Sc$_{4}$Pd$_{2}$Al (R$\bar{3}$m), (0001) surface plane, 14.7-Å-thick slab by WC (remark: doubtful: it includes the strain energy of another functional's geometry) -> surface energy γ 1.01 J/m^2